Compound, System, Theory, max. bond angle Cl-Zr-N [deg]
gaseous ZrCl4(py)⁻, "doublet, anion of: tetrachloro(pyridine)zirconium", ωB97X-D3(BJ), 116
gaseous ZrCl4(NMe3)⁻, "doublet, anion of: tetrachloro(trimethylamine)zirconium", ωB97X-D3(BJ), 177